DFT results

[r2SCAN+rVV10] Sc3RhS6 (Fdd2): shear modulus = 39 GPa, Young's modulus = 97 GPa
[r2SCAN meta-GGA] Y3SiO5N (Cmc21): shear modulus = 75 GPa, Young's modulus = 193 GPa
[r2SCAN meta-GGA] CaAu3Cd2 (P63/mmc): shear modulus = 20 GPa, Young's modulus = 54 GPa
[r2SCAN meta-GGA] SrCaPb2O6 (Pmn21): shear modulus = 57 GPa, Young's modulus = 149 GPa
[r2SCAN+rVV10] CuHg2Be2GaTe6 (P2221): shear modulus = 25 GPa, Young's modulus = 66 GPa
[r2SCAN meta-GGA] LiZr3Rh2N (Fd-3m): shear modulus = 69 GPa, Young's modulus = 182 GPa
[r2SCAN meta-GGA] ZnSiTeO6 (P312): shear modulus = 75 GPa, Young's modulus = 196 GPa
[r2SCAN meta-GGA] CsLa2Te2F3 (R-3m): shear modulus = 17 GPa, Young's modulus = 45 GPa
[r2SCAN meta-GGA] AgCu4I5 (I-4): shear modulus = 13 GPa, Young's modulus = 34 GPa
[r2SCAN+rVV10] ZnIn3As3Se (R3m): shear modulus = 28 GPa, Young's modulus = 73 GPa
[r2SCAN meta-GGA] Rb2B10O14(OH)4·H2O (P-1): shear modulus = 16 GPa, Young's modulus = 42 GPa
[r2SCAN+rVV10] Ca3SbO (Pm-3m): shear modulus = 38 GPa, Young's modulus = 95 GPa
[r2SCAN meta-GGA] Hf3Hg2B4 (P-3m1): shear modulus = 78 GPa, Young's modulus = 201 GPa
[r2SCAN meta-GGA] ZnIn2SnO6 (R3): shear modulus = 71 GPa, Young's modulus = 188 GPa
[r2SCAN meta-GGA] Mg3Co2Ga7 (C2/c): shear modulus = 48 GPa, Young's modulus = 121 GPa
[r2SCAN+rVV10] RbTaNb2O8 (P2/c): shear modulus = 35 GPa, Young's modulus = 91 GPa